First-principles data

Crystal & Case & Functional & Remark & Result \\
\hline
amorphous Si3N4 with surface densities of 4.3 F per nm² and 4.3 NH per nm² & surface N atom (bonded to H and 2 Si, and to B of the adsorbate; 0.8 Å below the adsorbate-free surface's top heavy atom) beside intact adsorbed BCl3, 0.86 nm⁻² coverage & r²SCAN ΔSCF on r²SCAN+rVV10 geometries & its lab check passed, but had no case like this; one small patch, and a learned potential made the glass; the surface is metastable, as it has a lower form & N 1s core-level binding energy (CLBE, from the surface's pre-adsorption vacuum level, aligned to one measured peak) 404.22 eV; nitrogen 1s core-electron binding energy shift (ΔCEBE) from the same level in the substrate 1.40 eV; N 1s BE shift from the substrate line (initial-state part only) 1.15 eV; N 1s core-level shift from the substrate line (final-state part only) 0.25 eV \\
clean TiN(100) surface & N atom (bonded to 2 C and Hf) of intact adsorbed Hf(NEtMe)4, 0.56 nm⁻² coverage & RPBE ΔSCF on r²SCAN+rVV10 geometries & its lab check passed, but had no case like this; the hole is probably overscreened in this small cell; a charge-transfer final state, so the main line may lie higher & binding energy of the N 1s photoemission line (zero at the Fermi level, calibrated using one measured line) 398.66 eV; nitrogen 1s core-electron binding energy shift (ΔCEBE) from the same level in the substrate 1.44 eV \\